Simulation summary

crystal & symmetry & functional & remark & result \\
\hline
film of TiN(100) on ThCl₄(001) & - & r2SCAN+rVV10 & this method failed a lab check: work of separation & work of separation 0.689 J/m^2 \\
1L-ZrS₂/1L-MoSeTe & - & HSE06 with r2SCAN's spin-orbit shift & unreliable, as it has next to no gap & calculated energy gap of MoSeTe 1.59 eV; calculated energy gap of ZrS₂ 1.98 eV \\
ordered ZnTe₀.₁₂₅Se₀.₈₇₅ & P4̄m2 & r2SCAN & - & cell volume per atom 23 Å³ per atom \\
NbSe₂(0001)/Ag₃AsS₄(110) interface & - & r2SCAN+rVV10 with HSE06 band edges & this method failed a lab check: a barrier's change between two metals on one substrate & Schottky barrier to the conduction band 1.17 eV; Schottky barrier to the valence band 0.422 eV \\
1L-Bi₂Te₂Se/1L-MoTe₂ & - & r2SCAN+rVV10 & unreliable, as it has next to no gap & interfacial binding energy (Eb) 15.4 meV Å⁻²; interlayer distance 3.75 Å; interface dipole (ID) 0.0728 eV \\
Fm-3m NaF(100) on Pca21 ZrO2(100) & - & r2SCAN+rVV10 with HSE06 band edges & - & valence-band edge of NaF above that of ZrO₂ -2.51 eV; conduction-band edge of NaF above that of ZrO₂ 0.822 eV \\
P-62m CaAgP(10-10) on Fm-3m GeTe(111) & - & r2SCAN+rVV10 with HSE06 band edges & - & valence-band edge of CaAgP above that of GeTe -0.224 eV; conduction-band edge of CaAgP above that of GeTe -0.364 eV \\
film of rhombohedral MoS₂(0001) on GaSb(111)A & - & r2SCAN+rVV10 & - & work of separation 0.198 J/m^2; shortest film–substrate distance 3.06 Å; dipole-induced potential shift at the interface 0.566 eV \\
Cr(110)/corundum-type Ga₂O₃(0001) stack & - & r2SCAN+rVV10 & this method failed a lab check: a work of adhesion's change between two substrates & work of separation 1.84 J/m^2; min(W_sep, 2γ_metal) 1.84 J/m^2; contact angle θ 114 degrees \\
film of NaN₃(112̄0) on MoSe₂(0001), coincidence cell 2 & - & r2SCAN+rVV10 & - & work of separation 0.225 J/m^2; shortest film–substrate distance 3.19 Å; dipole-induced potential shift at the interface -0.0850 eV \\
film of AlTaO₄(010) on tetragonal GeO₂(100), coincidence cell 2 & - & r2SCAN+rVV10 & - & work of separation 0.667 J/m^2; shortest film–substrate distance 1.79 Å; dipole-induced potential shift at the interface -0.403 eV \\
film of MoB(001) on Ta(100) & - & r2SCAN+rVV10 & - & work of separation 4.92 J/m^2; shortest film–substrate distance 2.18 Å; contact potential difference Φ(MoB) − Φ(Ta) 0.757 eV \\